1. half-Heusler HfPtPb (F-43m): AM05 compression modulus 142 GPa
2. Cs2NpBr6 (Fm-3m): GGA-PBEsol (remark: not the ground state) compression modulus 10 GPa
3. Sc3Al (Pm-3m), fixed Sc3Sn cell: HSE06 hybrid DFT compression modulus 56 GPa
4. SrPb2Te3 (Immm): r2SCAN meta-GGA compression modulus 40 GPa
5. Nb2Ga (I4/mmm), fixed Nb2Sn cell: GGA-PBEsol (remark: doubtful: differences from other cells or methods may come from unequal k-meshes, smearings or other settings) compression modulus 102 GPa
6. pyrite-type PtP2: PET-MAD-S 1.6 (machine-learned potential) compression modulus 160 GPa
7. MnRh2Pb4 (P4/mmm): HSE06 hybrid DFT (remark: not the ground state) compression modulus 85 GPa
8. TaCr2AlC2 (P6_3/mmc): r2SCAN meta-GGA compression modulus 181 GPa
9. NbW6 (C2/m): GFN1-xTB (tight binding) compression modulus 295 GPa
10. AuCuIn2Pb4 (P3m1): PET-MAD-S 1.6 (machine-learned potential) compression modulus 50 GPa
11. Mg6Pt2Ag (P-3m1): HSE06 hybrid DFT compression modulus 71 GPa
12. CaGeAs2O8 (C2/m): r2SCAN meta-GGA compression modulus 78 GPa